DFT results

A surface In atom (bonded to 5 O, and to N of the adsorbate; 1.7 Å below the adsorbate-free surface's top heavy atom; one of 3 alike) beside the adsorbed product of the step OH* + N2H4 → NHNH2* + H2O on hydroxyl-terminated bixbyite In2O3(111) with 3.4 bridging OH groups per square nanometer (adsorbed at an areal density of 0.56/nm²) was studied in r2SCAN+rVV10 (remark: the product may have lower forms), where its shortest In–O bond equals 2.12 angstrom, its longest In–O bond length equals 2.24 angstrom and its In(surface)-N(adsorbate) bond distance equals 2.39 angstrom.